Q: What does HSE06-D3(BJ)//r2SCAN+rVV10 with a ωB97M-V cluster correction give for the reaction O-Hf(OiPr)3* → O-Hf(OH)(OiPr)2* + MeCH=CH2 (alkene elimination; following O-H* + Hf(OiPr)4 → O-Hf(OiPr)3* + iPrOH; the grafted Hf is bonded to one O and one OH of the surface) on α-cristobalite SiO2(101) with 4.9 single silanols per nm² (1.63 nm² cell) (remark: not checked against measurements)?
A: The activation barrier is 1.84 eV and the reverse barrier (from the adsorbed products) is 1.40 eV.

Q: What does RPBE//r2SCAN+rVV10 give for the etch step (*Ge)SiH(OH)2 → *GeH + Si(OH)2(g) (Si(OH)2 leaving) on Ge(111), with one H on each top Ge atom (1.25 nm² cell) (remark: r2SCAN+rVV10 missed its lab check on barriers; the group first parts from its back bond)?
A: The activation barrier is 1.90 eV and the reverse barrier (from an intermediate) is 0.78 eV.